{"formula": "SiMe2(NMe2)2 adsorbed on hydroxylated wurtzite ZnO(10-10), with 3.0 terminal OH, 3.0 bridging OH and 3.0 H2O per nm²", "case": "coverage 0.75 per nm², intact", "xc": "r2SCAN+rVV10", "net atoms-in-molecules (Bader) charge on the adsorbate [e]": 0.08, "vacuum level shift upon adsorption [eV]": -0.69}
{"formula": "hydroxylated monoclinic ZrO2(-111), with 4.5 bridging OH per nm²", "case": "O atom (in C2F3O2; bonded to C, and to Zr of the surface) of reacted CF3COOH (split into C2F3O2 (on Zr) and H (on O)), coverage 0.75 per nm²", "xc": "r2SCAN on r2SCAN+rVV10 geometries", "remark": "other products may be lower", "ground-state QTAIM charge of O [e]": -1.27, "QTAIM charge of O in the presence of the core hole, including the hole's charge [e]": -0.73, "Bader electrons gained by the adsorbate upon core-hole creation (overestimates the charge transfer)": 0.18}
{"formula": "bare rutile TiO2(110)", "case": "ordered monolayer of the phosphonic acid C8H19O3P (R-PO(OH)2 → RPO3H* + H*, R = octyl, H* on a surface anion), surface density 3.49 molecules per nm², 2 in each cell", "xc": "rev-vdW-DF2", "remark": "this kind of calculation missed its lab check; sensitive to the slab's thickness; protons moved, so the layer isn't quite the equation's product", "ML thickness (top atom of uncoated substrate to top atom of film, leaving out H) [Å]": 8.3}
{"formula": "gas-phase reaction [BH2(NEtMe)]2 → 2 BH2(NEtMe)", "xc": "PBE0-D3(BJ)", "remark": "not checked against measurements", "ΔH_diss(298 K) [kJ/mol]": 88.6, "entropy change of the reaction at 298 K and 1 bar [J/(mol K)]": 225}
{"formula": "gaseous Pd(CO)", "case": "name: carbonylpalladium", "xc": "ωB97M-V//ωB97X-D3(BJ)", "energy of the optimised cation relative to the vertically ionised molecule [eV]": -0.15, "change in anion energy upon geometry optimization from the neutral structure [eV]": -0.01}
{"formula": "the aqueous conversion of [Pb(H2O)6]²⁺ (pentagonal pyramidal, singlet) to [Pb(H2O)7]²⁺ (pentagonal bipyramidal, singlet)", "case": "balanced by liquid water", "xc": "ωB97M-V/SMD//B3LYP-D4 with 12 explicit outer waters and a learned potential's vibrations", "remark": "not checked against measurements; unsure by about 10 kJ/mol", "standard Gibbs energy difference (products − reactants) at 25 °C [kJ/mol]": 9.0}
{"formula": "amorphous InGaZnO4 cooled from the melt at 3 K/ps", "case": "O atom (bonded to 1 Ga and 3 Zn at 1.88 to 2.13 Å), quenched, defect-free, sample ID 1", "xc": "r2SCAN", "remark": "such values missed their lab check; a learned potential made the glass", "nuclear quadrupole coupling constant C_Q of ¹⁷O [MHz]": 2.30, "asymmetry η_Q of the quadrupole coupling tensor": 0.41}
{"formula": "amorphous indium gallium zinc oxide with an atomic ratio of In:Ga:Zn = 2:1:1", "case": "Zn atom (neighbours O at 2.01, 2.09, 2.11, 2.16, 2.19 and 2.22 Å; nearest metal In at 2.99 Å), quenched, defect-free, sample ID 2", "xc": "r2SCAN ΔSCF", "remark": "not checked against measurements; a learned potential made the glass", "ΔBE(Zn 2p) relative to the Zn mean in the defect-free film [eV]": -0.28}
{"formula": "intermediate in the aqueous cleavage of the Si-C bond of Si(OH)3-CH2OH (a cluster model of a low-k film, as made or after a plasma) by acid hydrolysis with H3O⁺", "case": "3 further explicit waters, etchant at 1 mol/L, dissociative path; at this point: with the bond broken and nothing in its place", "xc": "B3LYP-D4/C-PCM", "Si–C distance to the leaving group [Å]": 4.687}
{"formula": "spinel CuRh2S4", "sg": "Fd-3m", "case": "r²SCAN geometry", "xc": "r2SCAN + SOC", "v_F (Fermi-surface average) [×10⁵ m/s]": 1.76}
{"formula": "the 180° domain wall on (10-10) in wurtzite BN", "case": "the zigzag inversion boundary IDB*, at -4% biaxial strain across the polar axis", "xc": "r2SCAN+rVV10", "remark": "not checked against measurements; small changes of the gap are unreliable", "calculated energy band gap (of a single domain, on the supercell's k-mesh) [eV]": 5.48, "calculated energy band gap (with the walls, on the supercell's k-mesh) [eV]": 5.45, "VBM shift relative to a single domain [eV]": -0.01, "CBM relative to the single-domain CBM [eV]": -0.04}
{"formula": "(2×1)-reconstructed silicon (100) surface with one bromine atom bonded to each dimer atom", "case": "one impact of a neutral 50 eV Ar atom, incident along the normal, aimed at a point 0.1 Å from the highest atom, which is Br, on a line that passes 0.10 Å from Br 2.1 Å above the top and 0.70 Å from Si at the top, slab at 0 K, depths below the host's highest atom, negative above it", "xc": "r2SCAN molecular dynamics", "remark": "one trajectory, not a mean", "projectile KE after 43.5 fs [eV]": 8.24}
{"formula": "reaction MoO2Br2(g) + CH3OH(g) → Mo(s) + HCHO(g) + O2(g) + 2 HBr(g)", "xc": "ωB97M(2) with measured sublimation enthalpies", "remark": "the same calculation in ωB97M-V missed its lab check", "298 K reaction enthalpy [eV]": 5.90}
{"formula": "gas-phase dissociative ionization e⁻ + BBr3(SMe2) → BBr3⁺ + Me2S + 2 e⁻", "xc": "ωB97M-V//ωB97X-D3(BJ)", "remark": "not checked against measurements", "E_th (thermochemical, 0 K) [eV]": 11.19}
{"formula": "amorphous In-Zn-O with In:Zn = 1:2", "case": "In atom (bonded to 5 O at 2.10 to 2.30 Å), quenched, defect-free, sample ID 1", "xc": "r2SCAN with semicore states", "remark": "such values missed their lab check, which had only other elements; a learned potential made the glass", "indium-115 quadrupolar coupling C_Q [MHz]": -280}
{"formula": "all-amorphous Al2O3-on-InGaZnO4 stack", "case": "Zn atom (bonded to 4 O at 1.90 to 2.12 Å; 3.5 Å into the amorphous InGaZnO4 from the interface) in a stack", "xc": "PBEsol ΔSCF on HSE06 geometries", "remark": "atoms' shifts narrowly missed their lab check; one small model of the interface", "core-level shift (CLS) of Zn 2p from its mean binding energy at interior sites of the amorphous InGaZnO4 [eV]": -0.28, "initial-state shift ΔE_B of the Zn 2p level relative to its mean in the interior of the amorphous InGaZnO4 [eV]": -0.16, "Zn 2p final-state shift vs. the mean BE inside the a-InGaZnO4 layer [eV]": -0.12}
{"formula": "aqueous conversion of [MoO2(C6H5O7)(OH)]²⁻ (distorted octahedral, singlet, ligand bound by 1 alcohol O and 2 carboxyl O, protonated at carboxyl O) to [MoO2(C6H5O7)(OH)(H2O)]²⁻ (octahedral, singlet, ligand bound by 1 alcohol O and 1 carboxyl O, protonated at carboxyl O)", "case": "balanced by liquid water; ligand, in any protonation state: citrate", "xc": "ωB97M-V/SMD//B3LYP-D4 with no outer waters", "remark": "not checked against measurements", "standard Gibbs energy difference (products − reactants) at 25 °C [kJ/mol]": 35.2}
{"formula": "anatase TiO2:P,N (2 P replacing Ti, 2 N replacing O, 8-formula-unit cell)", "case": "lowest in energy of the arrangements tried, relaxed to σ_ij = 0, P21 space group, ideal anatase frame with a ≤ b, one domain, fixed-strain response at 0 K", "xc": "PBEsol", "remark": "the same calculation in r2SCAN+rVV10 missed its lab check", "large-signal ε_r (E ∥ b, ±1 MV/cm)": 28.2, "electric-field-induced polarisation at 1 MV/cm along the stiffer of +b and −b [μC cm⁻²]": 2.38, "stored energy density ∫E dP from 0 to 1 MV/cm along b, on the stiffer side of the P–E curve [J/cm³]": 1.18, "b-axis polarization induced by a 1 MV/cm field of the softer polarity [μC cm⁻²]": 2.43, "b-axis energy storage density (ESD) at 1 MV/cm in the softer sense [J/cm³]": 1.22}
{"formula": "polar orthorhombic (Pca21) ZrO2 with Y on 6.25% of the cation sites and compensating vacancies on 1.56% of the O sites", "case": "(001) film at +3% biaxial strain, one quasi-random Zr30Y2O63 cell, single domain, axis 1 the long one and 3 along the polarization as counted from fluorite", "xc": "LDA", "remark": "not checked against measurements", "elastic constant C11 [GPa]": 235, "elastic constant C22 [GPa]": 337, "elastic constant C33 [GPa]": 316, "elastic constant C23 [GPa]": 104, "elastic constant C13 [GPa]": 78, "elastic constant C12 [GPa]": 66}
{"formula": "amorphous WO3 with an OH density of 4.1 nm⁻², as a model of native W oxide", "case": "reaction C3H9Si* + H2 → C3H10Si + H* at a full inhibitor layer of (dimethylamino)trimethylsilane (bound by SiMe3(NMe2) + H* → SiC3H9* + C2H7N; 2.7 per nm²), 1.46 nm² of surface per supercell", "xc": "r2SCAN+rVV10", "remark": "one patch of a glass that a learned potential made", "Si–H separation at the saddle point for the bond that forms [Å]": 1.83, "H–O separation at the saddle point for the bond that forms [Å]": 1.63, "interatomic H–H distance at the TS for a bond that breaks [Å]": 0.81, "Si–O separation at the saddle point for the bond that breaks [Å]": 2.43, "lower bound on ν_imag of the transition state [cm-1]": 275, "ZPE contribution to the energy of the transition state measured from the separated reactants [eV]": 0.13}
{"formula": "an extra Mo atom in amorphous AlN", "case": "charge +2, mean over cells' lowest sites", "xc": "r2SCAN", "remark": "a learned potential made the glass", "Bader charge of Mo [e]": 0.64, "N↑ − N↓ [μ_B]": 0.7}
{"formula": "a-SiO2 surface covered with fluorine at 4.1 atoms/nm²", "case": "inhibitor layer of aniline (bound by aniline + F* → C6H6N* + HF), 1.45 nm² of surface per supercell", "xc": "rev-vdW-DF2//r2SCAN+rVV10", "remark": "r2SCAN+rVV10 missed its lab check on layers' densities and losses; one patch of a glass that a learned potential made; the full layer is unfavourable at 200 °C and 100 Pa; the slab has a lower form; this layer may not form", "saturation coverage, until sites run out or further molecules gain over 0.5 eV less than the first [molecules per nm²]": 3.4}
{"formula": "B1 LaS", "xc": "PBEsol + Boltzmann transport with electron-phonon scattering", "remark": "the same calculation in r2SCAN missed its lab check; without dispersion, so weakly bound layers or chains may lie too far apart", "ρ_ph(295 K) [micro-ohm cm]": 13.8, "phonon-limited electron mean free path at 295 K, calculated as ρλ divided by the phonon-limited resistivity [nm]": 8.02}
{"formula": "oxygen-vacancy–nitrogen complex near the interface of an amorphous Al2O3 film on amorphous InGaZn4O7", "case": "2.2 Å from interface 1 on the amorphous InGaZn4O7 side", "xc": "HSE06", "remark": "one site in one model; this method missed its lab check", "isotropic N-14 hyperfine coupling constant of the atom with the largest spin density, charge state +3 [MHz]": 16.3}